DFT results

A neutral vacancy on the Ca sublattice in CaIn2 (P63/mmc) (In-rich limit, 36-atom supercell) was studied in DFT-PBEsol, where its E_form equals 0.43 eV. Neutral antisite Cd on the Zn sublattice in Cd2HgZnS4 (P3m1) (32-atom supercell, referenced to the pure elements) was studied in SevenNet-l3i5 (machine-learned potential), where its E_form equals 0.12 eV. A neutral vacancy on the Ga sublattice (next to 4 As) in Ga5N2As3 (Cm) (30-atom supercell, referenced to the pure elements) was studied in MACE-MPA-0+D3(BJ) (machine-learned potential), where its E_form equals 1.58 eV. Within LAK, a neutral vacancy on the Te sublattice (3-fold site) in Sb4S3Te3 (P-1) (30-atom supercell, referenced to the pure elements) (remark: doubtful: it includes the strain energy of another functional's geometry) is found to have an E_form of 0.33 eV. A neutral vacancy on the Nb sublattice in niobium monoxide (Pm-3m) (O-rich limit, 24-atom supercell) was studied in DFT-r2SCAN, where its E_form equals -2.56 eV. Within DFT-PBE, neutral antisite Ag on the Sn sublattice in Ag4In2SnSb (Pmm2) (32-atom supercell, referenced to the pure elements) is found to have an E_form of -0.11 eV. Neutral antisite Fe on the Cu sublattice in Mn6FeCu (Pm-3) (32-atom supercell, referenced to the pure elements) was studied in SevenNet-l3i5 (machine-learned potential), where its E_form equals -0.88 eV. A neutral vacancy on the S sublattice (site 2 of 4) in Mo3WS8 (Imm2) (24-atom supercell, referenced to the pure elements) was studied in PET-OMAD-S+D3(BJ) (machine-learned potential), where its E_form equals 3.48 eV. Within WC, a neutral vacancy on the N sublattice (next to 6 Li and 1 Mo) in Li12WMoN8 (P-4m2) (44-atom supercell, referenced to the pure elements) (remark: doubtful: it includes the strain energy of another functional's geometry) is found to have an E_form of 4.19 eV. Within DFT-PBEsol, a neutral Au vacancy in Au2O (Pn-3m) (24-atom cell, Au-rich) is found to have an E_form of -0.51 eV. A neutral vacancy on the Al sublattice (next to 10 Al and 2 Cu) in CuAl6 (C2/m) (Cu-rich limit, 28-atom supercell) was studied in SevenNet-l3i5 (machine-learned potential), where its E_form equals 0.27 eV. A neutral O interstitial in corundum-type gallium oxide (Ga-rich limit, 40-atom supercell) was studied in PBE+D3 (remark: doubtful: it includes the strain energy of another functional's geometry), where its E_form equals 6.28 eV. A neutral vacancy on the Se sublattice (site 2 of 3) in Mg4TeSe3 (R3m) ((0001) biaxial strain ε = -3% (indexed on the ordered crystal's axes), 32 atoms per cell, elemental reference states) was studied in PBEsol+D3(BJ) (remark: doubtful: it includes the strain energy of another functional's geometry), where its E_form equals 4.30 eV. A neutral vacancy on the Sb sublattice in cobalt triantimonide (Im-3) (Sb-rich limit, 32-atom supercell) was studied in DFT-r2SCAN, where its E_form equals 2.91 eV. Within MACE-MPA-0 (machine-learned potential), a neutral vacancy on the N sublattice in TiTaN2 (P-3m1) (36-atom supercell, referenced to the pure elements) is found to have an E_form of 2.97 eV. A neutral Nb-on-Li antisite in NaLiNb2O6 (R3) (40-atom cell, from the pure elements) was studied in DFT-PBE, where its E_form equals 2.53 eV. Within PET-MAD-S 1.6 (machine-learned potential), a neutral C interstitial in Sn4C3Ge (R3m) (32-atom supercell, referenced to the pure elements) is found to have an E_form of 2.88 eV. A neutral vacancy on the Mo sublattice in AlB2-type molybdenum diboride (B-rich limit, 24-atom supercell) was studied in DFT (LDA) (remark: doubtful: it includes the strain energy of another functional's geometry), where its E_form equals -0.18 eV. Within PET-OMat-S (machine-learned potential), the neutral He interstitial in rhombohedral arsenic (32-atom supercell, referenced to the pure elements) is found to have an E_form of 1.00 eV. Within DFT-PBE, neutral antisite Si on the Ni sublattice in CoNi3Si8 (Pm-3m) (24-atom supercell, referenced to the pure elements) is found to have an E_form of 3.09 eV. A neutral vacancy on the Zn sublattice (site 1 of 2) in CdZn2O3 (P63mc) (48-atom supercell, referenced to the pure elements) was studied in PBE+rVV10L (remark: doubtful: it includes the strain energy of another functional's geometry), where its E_form equals 5.28 eV. Within DFT (LDA), a neutral Ge interstitial in Sn3CGe2 (P3m1) (24-atom supercell, referenced to the pure elements) (remark: doubtful: it includes the strain energy of another functional's geometry) is found to have an E_form of 1.23 eV. Within AM05, a neutral vacancy on the W sublattice (site 1 of 2) in TaW2Mo2N5 (P3m1) (40-atom supercell, referenced to the pure elements) (remark: doubtful: it includes the strain energy of another functional's geometry) is found to have an E_form of -0.90 eV. Within DFT-PBEsol, neutral antisite Ru on the Bi sublattice in BiRuO3 (R3c) (30-atom supercell, referenced to the pure elements) is found to have an E_form of 2.12 eV. Within MACE-MPA-0 (machine-learned potential), a neutral S vacancy in Sn4SSeTe2 (P2/m) (under -1.5% of biaxial strain in the (001) plane (on the ordered crystal's own axes), 32-atom cell, from the pure elements) is found to have an E_form of 1.47 eV. Neutral antisite Au on the Cu sublattice (next to 12 Cu) in AuCu3 (P-6m2) (Au-rich limit, 36-atom supercell) was studied in PET-OMAD-S (machine-learned potential), where its E_form equals -0.30 eV. Within MACE-MPA-0 (machine-learned potential), neutral antisite Al on the Ni sublattice in CsCl-type nickel monoaluminide (Ni-rich limit, 32-atom supercell) is found to have an E_form of 3.24 eV. Within r2SCAN+D3(BJ)-ATM, a neutral Se interstitial in 1T-TiSe2 (P-3m1) (27-atom cell, Ti-rich) is found to have an E_form of 4.59 eV. Within PET-OMat-S (machine-learned potential), a neutral vacancy on the Ti sublattice (site 1 of 3) in Ti4Pt4Ge3Si (Amm2) (24-atom supercell, referenced to the pure elements) is found to have an E_form of 3.80 eV. Within PET-MAD-S 1.6 (machine-learned potential), neutral antisite Nb on the Ti sublattice in ZrTiNbN3 (I4mm) (referenced to the elemental phases, 30 atoms per supercell, biaxial ε∥ = -1% in (001)) is found to have an E_form of 1.42 eV. Within DFT-PBE, neutral antisite P on the Al sublattice (site 2 of 5) in GaAl5PAs5 (P3m1) (36-atom supercell, referenced to the pure elements) is found to have an E_form of 1.46 eV. A neutral vacancy on the C sublattice in HfZrC2 (R-3m) (28-atom supercell, referenced to the pure elements) was studied in PET-OMat-S (machine-learned potential), where its E_form equals 1.16 eV.